3C-SiC (F-43m, no. 216), C-on-Si antisite defect adjacent to a C-on-Si antisite defect (C_Si–C_Si), 3C polytype, charge +1, spin 1/2, about Cs symmetry, nucleus: C with 1 C at 1.67 Å and 3 Si at 1.92 to 1.93 Å, 2.53 Å from the atom with the most spin
functional: HSE06
¹³C Fermi contact term a: 46.5 MHz
anisotropic ¹³C HFC A_aniso (A∥ = A_iso + 2A_aniso): 5.55 MHz
spin-up minus spin-down electron count in the atom's Voronoi cell: 0.053 electrons
s-projected spin magnetization within the atom's PAW sphere: 0.007 electrons
net p-electron spin within the atom's projector augmented-wave sphere: 0.029 electrons

h-BN (P6₃/mmc, no. 194), Be substituting for B adjacent to C substituting for N (Be_B–C_N), at the measured lattice, charge +1, spin 1/2, about Cs symmetry, nucleus: C with 2 B at 1.53 Å and 1 Be at 1.75 Å, part of the defect, 2.59 Å from the atom with the most spin
functional: PBEsol on HSE06 geometries
¹³C Fermi contact term a: 5.53 MHz
anisotropic ¹³C HFC A_aniso (A∥ = A_iso + 2A_aniso): -11.4 MHz
spin-up minus spin-down electron count in the atom's Voronoi cell: -0.042 electrons

alpha-Al2O3 (R-3c), C on Al's site next to Ca on Al's site, charge -3, spin 1/2, about C1 symmetry, nucleus: C with 2 O at 1.41 to 1.46 Å, 1 Al at 2.04 Å and 1 Ca at 2.75 Å, part of the defect and with the most spin
functional: HSE06
¹³C Fermi contact term a: 311 MHz
anisotropic ¹³C HFC A_aniso (A∥ = A_iso + 2A_aniso): 84.0 MHz
spin-up minus spin-down electron count in the atom's Voronoi cell: 0.737 electrons
s-projected spin magnetization within the atom's PAW sphere: 0.055 electrons
net p-electron spin within the atom's projector augmented-wave sphere: 0.426 electrons

cubic diamond (C), substitutional Mg dopant adjacent to a substitutional O dopant (Mg_C–O_C), charge +2, spin 1, about C3v symmetry, nucleus: C with 4 C at 1.53 to 1.54 Å, 3.71 Å from the atom with the most spin, mean of 6 alike
functional: PBEsol on HSE06 geometries
¹³C Fermi contact term a: 2.11 MHz
anisotropic ¹³C HFC A_aniso (A∥ = A_iso + 2A_aniso): 0.89 MHz
spin-up minus spin-down electron count in the atom's Voronoi cell: 0.011 electrons

wurtzite AlN, C substituting for N adjacent to Ge substituting for Al (C_N–Ge_Al), charge +1, spin 1/2, about Cs symmetry, nucleus: C with 1 Ge at 1.89 Å and 3 Al at 1.97 to 2.10 Å, part of the defect and with the most spin
functional: r²SCAN on HSE06 geometries
remark: in a test radical the isotropic part was over 25% off the all-electron value
¹³C Fermi contact term a: 74.2 MHz
anisotropic ¹³C HFC A_aniso (A∥ = A_iso + 2A_aniso): 55.3 MHz